compound; symmetry; functional; result; expt.
CaMgPtIn; Cmc21; r2SCAN; volume 22 Å³ per atom; -
ScCu₂Zn₂; I4/mmm, no. 139; r2SCAN; "Sc 3d PDOS per atom integrated over occupied states 2.0; Sc 3d-band center vs. EF (occupied states) -1.87 eV; Cu 3d PDOS per atom integrated over occupied states 9.8; Cu 3d-band center vs. EF (occupied states) -3.36 eV; Zn 3d PDOS per atom integrated over occupied states 10; Zn 3d-band center vs. EF (occupied states) -7.55 eV"; -
orthorhombic aluminium magnesium boride; -; r2SCAN; B0 208 GPa; bulk modulus = 190 GPa (ultrasonic)
Rh₂CuBi; Fm3̄m, no. 225; r2SCAN; magnetic moment at the Rh site 0.08 μ_B; -